an extra Be atom in amorphous Ni60Nb40, relaxed from the largest voids, mean over sites / r2SCAN (remark: this method missed its lab check; a learned potential made the glass; other atoms move most in some hops; single hops understate the barrier to diffusion) / lowest hopping barrier (single jump) 1.15 eV
indium zinc oxide (amorphous, 1 In per 2 Zn), O atom (bonded to 4 In; 2.95 Å from the defect) at an O vacancy (charge +2; the missing O was bonded to 2 In and 2 Zn; nearest metals Zn at 1.7 Å, In at 2.2 Å, In at 2.3 Å, Zn at 2.9 Å and Zn at 3.2 Å) / r2SCAN (remark: such values missed their lab check; a learned potential made the glass) / oxygen-17 quadrupolar coupling C_Q 1.71 MHz / quadrupolar asymmetry parameter ηQ 0.68
GaAl7N8 (space group Cm), C on N's site, an ordered alloy, on the 2a site with 3 Al + 1 Ga neighbours at a mean 1.91 Å / r2SCAN / carbon Bader net charge at a total defect charge of +3 0.56 e
zinc-blende AlAs (space group F-43m), vacancy of As next to interstitial H, charge 0, atom: Al with 1 H at 1.84 Å and 3 As at 2.43 to 2.53 Å, 1.8 Å from the defect / PBEsol ΔSCF on r²SCAN geometries (remark: such values missed their lab check, which had only other elements; one k-point can split like atoms by about 0.3 eV) / Al 2p core-level shift relative to the perfect crystal 0.45 eV
Pt2Si (space group I4/mmm), free-standing 0.7 nm thick (001) film, 5 atomic layers, both faces Si-terminated, 300 K, current along [110] / PBEsol + non-self-consistent spin-orbit coupling on rescaled r²SCAN geometries (remark: not checked against measurements) / width-normalised Sharvin conductance GSh/W 5.70 G₀/nm / G_ballistic/A 0.638 ×10¹⁵ S/m² / ballistic conductance per area normalized to the bulk value 1.24 / conductivity ratio σ/σ_bulk assuming equal, constant relaxation times 0.714
baddeleyite (ZrO2), carbon-carbon pair (C_O–C_O), charge +1, spin 1/2, on the O site with 3 Zr at a mean 2.09 Å and the O site with 3 Zr at a mean 2.09 Å, about C1 symmetry, nucleus: Zr with 6 O at 2.04 to 2.29 Å and 1 C at 2.36 Å, 3.27 Å from the atom with the most spin / r²SCAN on HSE06 geometries (remark: hardly checked against measurements for such a metal; much of the isotropic part may be the PAW potential's error; the isotropic part is numerically unsure by about 3 MHz; the orbital term is left out, and may be large; the isotropic part lacks core polarization; in a test radical the isotropic part was over 25% off the all-electron value) / isotropic ⁹¹Zr HFCC -20.1 MHz
aqueous conversion of [WO2(C2H3O2)(OH)(H2O)2] (octahedral, singlet, ligand bound by 1 carboxyl O) to [WO2(C2H4O2)(OH)2(H2O)] (octahedral, singlet, ligand bound by 1 carboxyl O, protonated at carboxyl O), balanced by liquid water; ligand, in any protonation state: acetate / ωB97M-V/SMD//B3LYP-D4 with 12 explicit outer waters and a learned potential's vibrations (remark: not checked against measurements; unsure by about 10 kJ/mol) / ΔG° at 25 °C 12.0 kJ/mol
I at one Si site 4.5 Å deep in the Si-terminated hexagonal MoSi2(10-11) slab / rev-vdW-DF2 / z(I) − z(top atoms of clean surface) -4.45 Å / shift of I from its lattice site 0.11 Å / distance between I and the closest Mo atom 2.62 Å / distance between I and the closest Si atom 2.78 Å / net Bader charge of I -0.32 e / maximum host-atom displacement Δr_max 0.46 Å
adsorbed H atom on the Si-terminated (011) surface of PtSi (cell axes b < a < c) carrying 5.7 preadsorbed F per nm², cell cross-section 1.58 nm^2 / RPBE//rev-vdW-DF2 (remark: the same calculation in rev-vdW-DF2 missed its lab check on clean surfaces; the surface itself rearranges; the layer rearranges into a lower form than its reference; an adsorbed state may be short-lived) / ΔE_form, H2(g) reference 0.20 eV / weakening of adsorption relative to the clean surface (positive if weaker) 0.80 eV
IrO2 (space group P4_2/mnm, tetragonal), rutile-type lattice, shear plane (001), shear direction [010], with relaxation of all other stresses / r2SCAN (remark: run without spin, though a magnetic state lies lower at the highest stress) / lowest phonon frequency at 35% shear strain (small-supercell wavevectors, translational modes excluded, negative if imaginary) 2.08 THz
MgO (space group Fm-3m), B on Mg's site next to a vacancy of O, charge +1, atom: B with 2 O at 1.43 Å and 3 Mg at 2.37 to 2.45 Å, part of the defect / r²SCAN ΔSCF (remark: such values missed their lab check, which had only other elements) / ΔEB(B 1s) relative to B_Mg (q = +1) -2.15 eV / B 1s initial-state CLS vs. B_Mg (q = +1) -0.94 eV / final-state screening term in ΔEB(B 1s) relative to B_Mg(q = +1) -1.21 eV
indium zinc oxide (amorphous, 1 In per 3 Zn), metal atom (of those within 4 Å) whose 1s level changes most at interstitial H (charge +1) / r²SCAN ΔSCF (remark: not checked against measurements; a learned potential made the glass; some sites include a lasting rearrangement of the glass) / 1σ spread of the In 3d core-level binding-energy shift over 6 sites where that atom is In 0.24 eV / 1σ spread of the Zn 2p core-level binding-energy shift over 25 sites where that atom is Zn 0.30 eV
a-InGaZnO (In:Ga:Zn = 3:2:1), O atom (of those within 4 Å) whose 1s level changes most at interstitial H (charge -1) / HSE06 ΔSCF on r²SCAN geometries (remark: not checked against measurements; a learned potential made the glass; without the cell's charged background, about 0.2 eV higher per unit of positive charge; some sites aren't minima in HSE06; some sites include a lasting rearrangement of the glass; most sites probably have a lower form) / O 1s XPS binding-energy shift from the element's mean in the defect-free film (32-site average) -0.23 eV / O 1s binding energy minus its mean over O atoms in the defect-free film, lowest of 32 sites -0.90 eV / ΔBE(O 1s) relative to the O mean in the defect-free film (max of 32 sites) 0.79 eV / O 1s core-level binding energy shift relative to the O average in the defect-free film, averaged over the 7 sites bonded to 2 In and 1 Ga -0.21 eV / O 1s core-level binding energy shift relative to the O average in the defect-free film, averaged over the 5 sites bonded to 2 In and 2 Ga -0.04 eV / O 1s core-level binding energy shift relative to the O average in the defect-free film, averaged over the 6 sites bonded to 3 In and 1 Zn -0.44 eV
a-InGaZnO (In:Ga:Zn = 2:3:1), Ga atom (neighbours O at 1.80, 1.84, 1.86 and 1.86 Å; nearest metal Ga at 2.96 Å), pristine, quenched model 7 / r²SCAN ΔSCF (remark: not checked against measurements; a learned potential made the glass) / Ga 2p binding energy relative to the average for gallium in the defect-free film -0.26 eV
4H-SiC(0001), with one H on each top Si atom, recoil ejection of C from the surface, kick 25° from the outward normal at a random open azimuth to the C atom, which has 4 C-Si bonds to the surface and lies 2.10 Å below the highest atom, 0.98 nm² cell at 0 K, one trajectory after a recoil of 19.69 eV / r²SCAN molecular dynamics / increase in potential energy at t = 3.64 fs 3.30 eV / increase in potential energy at t = 7.17 fs 6.39 eV / increase in potential energy at t = 10.47 fs 7.91 eV / increase in potential energy at t = 14.91 fs 9.70 eV / increase in potential energy at t = 20.56 fs 11.91 eV / increase in potential energy at t = 26.66 fs 14.16 eV
α-cristobalite SiO2(101) with 4.9 single silanols per nm², O atom (in C6H18N3O3Zr; bonded to O and C; accepting an H bond from O) of the adsorbed product of the step O-Zr(NMe2)3* + O3 → O-Zr(NMe2)2(NMeCH2-OOOH)* (earlier: Zr(NMe2)4 binds at O-H and loses NMe2 as HNMe2), coverage 0.61 per nm² / r²SCAN ΔSCF on r²SCAN+rVV10 geometries (remark: its lab check passed, but had no case like this; the product may have lower forms; less sure, as electrons probably drifted into a level that the hole pulls down) / BE(O 1s) relative to E_vac of the surface prior to adsorption (single-line experimental calibration) 538.80 eV / EB(O 1s) − EB(substrate O 1s) 0.83 eV / core-hole screening contribution to the O 1s BE shift relative to the substrate signal -1.00 eV